When the band of the antisymmetric Ru-O stretch of O bonded to C and three Ru (mixed with the skeletal bend at Ru bonded to O and 9 Ru; 2 modes per cell) at the reacting site before the step OMe* → H2C=O* + H* (earlier: OMe is adsorbed alone) on bare Ru(0001) surface (lateral cell size 1.0 nm²) is calculated with r2SCAN+rVV10, the average length of the stretching bonds is 2.148 Å, the k$_{∥}$ (Cartesian, interatomic, along the bond) is 5.2 eV/Å² and the contribution of the assigned motion to the band is 68 %.
When the band of the C-H stretch of CH3 bonded to N (the lower in wavenumber of 2 such; one mode per cell) at the reacting site after the step SiMe3(NMe2) → SiMe3* + NMe2* on (2×1)-O on Mo(110), 0.5 ML, threefold hollow adsorption (lateral cell size 1.1 nm²) is calculated with PBEsol (remark: the product may have lower forms), the average length of the stretching bonds is 1.127 Å.
We ran PBEsol on the band of the N-H stretch of hydrogen-bonded NH2 bonded to Si (the lower in wavenumber of 2 such; one mode per cell) at the reacting site after the step N-HfCl(NH2)2* + NH3 → N-Hf(NH2)3* + HCl (earlier: HfCl4 binds at N-H and loses Cl as HCl, then NH3 replaces the grafted group's Cl with NH2, releasing HCl (twice)) on β-Si3N4(0001) with 6.0 NH2 and 6.0 NH per nm² (1.5 nm² cell) (remark: the product may have lower forms) and found that its average length of the stretching bonds is 1.046 Å.
We ran PBEsol on the band of the antisymmetric C-H stretch of CH2 bonded to C and N (the higher in wavenumber of 2 such; one mode per cell) at the reacting site before the step O-H* + (O)2Hf(NEtMe)2* → (O)3Hf(NEtMe)* + HNEtMe (earlier: Hf(NEtMe)4 binds at O-H and loses NEtMe as HNEtMe, then the grafted group loses NEtMe as HNEtMe to another O-H) on amorphous SiO$_{2}$ surface carrying 4.1 × 10¹⁴ OH/cm² (lateral cell size 1.5 nm²) (remark: one small patch, and a learned potential made the glass) and found that its average length of the stretching bonds is 1.107 Å.
When the band of the Ga-O stretch of OH bonded to Ga (one mode per cell) at the reacting site before the step O-H* + O-SiH3* → (O)2SiH2* + H2 (earlier: SiH3(NiPr2) binds at O-H and loses NiPr2 as HNiPr2) on amorphous InGaZnO$_{4}$ surface carrying 6.9 × 10¹⁴ OH/cm² (lateral cell size 1.2 nm²) is calculated with PBEsol (remark: one small patch, and a learned potential made the glass), the average length of the stretching bonds is 1.827 Å.
We ran r2SCAN+rVV10 on the band of the C-H stretch of CH3 bonded to N (the 6th highest in wavenumber of 6 such; one mode per cell) at the reacting site after the step Hf(NMe2)4 → Hf(NMe2)3* + NMe2* on bare AlN(10-10) (0.9 nm² cell) (remark: the product may have lower forms) and found that its average length of the stretching bonds is 1.139 Å and its k$_{∥}$ (Cartesian, interatomic, along the bond) is 17.9 eV/Å².
We ran rev-vdW-DF2 on the band of the antisymmetric Ru-C stretch of CH bonded to two C and Ru (one mode per cell) at the reacting site after the step O-H* + Ru(EtCp)(dmpd) → O-Ru(EtCp)* + Hdmpd (dmpd = 2,4-dimethylpentadienyl) on HfO$_{2}$($\bar{1}$11) (monoclinic, hydroxylated, terminal OH 2.3/nm², bridging OH 2.3/nm²) (lateral cell size 1.3 nm²) (remark: the product may have lower forms) and found that its average length of the stretching bonds is 2.143 Å.
We ran rev-vdW-DF2 on the band of the symmetric C-H stretch of CH3 bonded to C (one mode per cell) at the reacting site after the step Ru(EtCp)2 → C14H17Ru* + H* (Ru(EtCp)2 dissociates at a C-H bond of an ethyl's CH3) on bare Ir(111) surface (lateral cell size 1.0 nm²) (remark: the product may have lower forms) and found that its average length of the stretching bonds is 1.104 Å.
We ran rev-vdW-DF2 on the band of the antisymmetric C-H stretch of CH3 bonded to N (mixed with the antisymmetric C-H stretch of CH3 bonded to C; the higher in wavenumber of 2 such; 2 modes per cell) at the reacting site after the step Si-H* + Mo(NtBu)2(NMe2)2 → Si-Mo(NtBu)2(NMe2)* + HNMe2 on 2×1-reconstructed (100) face of silicon with one hydrogen atom chemisorbed on every dimer atom (lateral cell size 1.2 nm²) (remark: the product may have lower forms) and found that its average length of the stretching bonds is 1.100 Å.
We ran r2SCAN+rVV10 on the band of the symmetric Mo-O stretch of O bonded to Mo (one mode per cell) at the reacting site after the step O-H* + MoO2Cl2 → O-MoO2Cl* + HCl on Si$_{0.5}$Ge$_{0.5}$(100) with OH on the Si atom and H on the Ge atom of every dimer, alternating sides along the row (lateral cell size 1.2 nm²) (remark: one random arrangement of the alloy; the product may have lower forms) and found that its average length of the stretching bonds is 1.698 Å and its k$_{∥}$ (Cartesian, interatomic, along the bond) is 46.3 eV/Å².
When the band of the O-H stretch of hydrogen-bonded OH bonded to two Al and Hf (one mode per cell) at the reacting site after the step O-H* + O-Hf(OH)3* → (O)2Hf(OH)2* + H2O (earlier: HfCl4 binds at O-H and loses Cl as HCl, then H2O replaces the grafted group's Cl with OH, releasing HCl (three times)) on hydroxylated α-Al2O3(0001), with 15.3 bridging OH per nm² (1.4 nm² cell) is calculated with PBEsol (remark: the product may have lower forms), the average length of the stretching bonds is 0.996 Å.
We ran rev-vdW-DF2 on the band of the Si-O stretch of O bonded to three La and Si (mixed with the symmetric N-C stretch of CH3 bonded to N; the higher in wavenumber of 2 such; one mode per cell) at the reacting site after the step SiMe3(NMe2) → SiMe3* + NMe2* on bare hexagonal La$_{2}$O$_{3}$(0001) (lateral cell size 1.2 nm²) (remark: the product may have lower forms) and found that its average length of the stretching bonds is 1.672 Å.
When the band of the O-H stretch of hydrogen-bonded OH bonded to Si (the highest in wavenumber of 3 such; 3 modes per cell) at the reacting site after the step O-H* + HfCl4 → O-HfCl3* + HCl on 4H-SiC(0001) with one Si–OH bond at every outermost Si atom (lateral cell size 1.0 nm²) is calculated with PBEsol (remark: an idealized termination; the product may have lower forms), the average length of the stretching bonds is 0.986 Å.